DFT results

With DFT-PBEsol, we obtain for As1 Ga1 In1 P1 (space group P-4m2, #115) a frequency of the lowest Γ-point optical mode (negative values denote imaginary frequencies) of 48.38 cm-1. With DFT (LDA), we obtain for cubic perovskite caesium cadmium chloride a reciprocal of the direction-averaged inverse hole effective mass of 0.525 m_0. Calculations on Cs2 Te4 Ti1 Zn1 (space group I-42m, #121) with r²SCAN+SOC yield a ΔEf of -0.95 eV atom⁻¹. With SevenNet-0 (machine-learned potential), we obtain for Co3 Ru3 Ta1 Ti1 (space group P4mm, #99) a C44 of 65.54 GPa, a νH of 0.404, a longitudinal sound speed in the polycrystalline material of 5.003 km/s, an isotropic aggregate VS of 2.010 km/s and a θD from elastic constants of 286.3 K.